## monoclinic NiCu5(110) surface [C2/m, no. 12], slab thickness = 9.8 Å
DFT (PBE) results
density of states N(E) averaged over approximately E_F ± 0.2 eV: 0.384 states/eV per atom

## bcc Mo
DFT (PBE) results
density of states N(E) averaged over approximately E_F ± 0.2 eV: 0.628 states/eV per atom
average Fermi velocity: 7.893 10⁵ m/s

## HfTa2Si6, (001)-oriented slab, film thickness ca. 13 Å, {0001} surface in the underlying hexagonal setting, Sn substitution at the outermost Si positions
DFT (PBEsol) results
remark: doubtful
density of states N(E) averaged over approximately E_F ± 0.2 eV: 0.448 states/eV per atom

## FeSi-type CrSi
r2SCAN meta-GGA results
density of states N(E) averaged over approximately E_F ± 0.2 eV: 0.965 states/eV per atom

## rhombohedral NbVCO(11-20) surface [R3m, no. 160], slab thickness = 7.6 Å
r2SCAN meta-GGA results
density of states N(E) averaged over approximately E_F ± 0.2 eV: 0.628 states/eV per atom

## TiSi2-type TiGe2(010) surface, slab thickness = 10.7 Å
optB88-vdW results
density of states N(E) averaged over approximately E_F ± 0.2 eV: 0.519 states/eV per atom

## Co [Fm-3m], (111) surface, 18.3 Å film
DFT-LDA results
density of states N(E) averaged over approximately E_F ± 0.2 eV: 1.152 states/eV per atom
degree of spin polarisation around E_F: -70.62 %
highest spin magnetic moment among all atomic sites: 1.724 μB

## monoclinic PdNb2S6 [C2/m, no. 12], 2D slab, 1-layer-thick film
rev-vdW-DF2 results
density of states N(E) averaged over approximately E_F ± 0.2 eV: 0.171 states/eV per atom